crystal	case	functional	remark	result
clean (100) surface of TiN	reaction Ru(EtCp)(dmpd) → Ru(EtCp)* + dmpd* (Ru(EtCp)(dmpd) = (2,4-dimethylpentadienyl)(ethylcyclopentadienyl)ruthenium) at a full inhibitor layer of acetic acid (bound by AcOH → C2H3O2* + ½ H2; 5.6 per nm²), less one molecule per cell,, A = 1.78 nm², P = 10 Pa	transition-state theory on rev-vdW-DF2//r2SCAN+rVV10	not checked against measurements; a product has no bond to the surface, and might desorb; from a constrained structure, not a true saddle; with estimated vibrations	log10 of the rate constant of the reverse reaction in s⁻¹ at 250 °C -3.7
bare W(110)	reaction MoF6 → MoF5* + F* at a full inhibitor layer of pyridine (bound by pyridine → C5H4N* + ½ H2; 4.7 per nm²), less one molecule per cell,, 1.48 nm² cell, gas at 10 Pa	transition-state theory on r2SCAN+rVV10	not checked against measurements; from a constrained structure, not a true saddle; the inhibitors move aside, over an unknown barrier; the rate leaves out the wait in a deeper state, so may be far too fast; the top may be a constrained point on the way into the layer; with estimated vibrations	log10 of the rate constant of the reverse reaction in s⁻¹ at 400 °C 1.2; log10 of the reaction probability at 400 °C 0.0
pristine Mo(110)	reaction HfCpCl3 → C5H4Cl3Hf* + H* (by C-H scission; HfCpCl3 = trichloro(cyclopentadienyl)hafnium), A = 1.12 nm², P = 10 Pa	transition-state theory on optB88-vdW//r2SCAN+rVV10	r2SCAN+rVV10 missed its lab check on sticking probabilities; a lower path may exist; other bonds change too; with estimated vibrations	log10 of the rate constant of the reverse reaction in s⁻¹ at 250 °C 5.8; log10 of the reaction probability at 250 °C 0.0
pristine Ru(0001)	reaction Ti(NMe2)4 → C8H23N4Ti* + H* (by C-H scission; Ti(NMe2)4 = tetrakis(dimethylamido)titanium) at a full inhibitor layer of acetic acid (bound by AcOH → C2H3O2* + ½ H2; 7.6 per nm²), less one molecule per cell,, A = 1.57 nm², P = 10 Pa	transition-state theory on r2SCAN+rVV10	not checked against measurements; a product has no bond to the surface, and might desorb; with estimated vibrations	log10 of the rate constant of the reverse reaction in s⁻¹ at 250 °C 8.3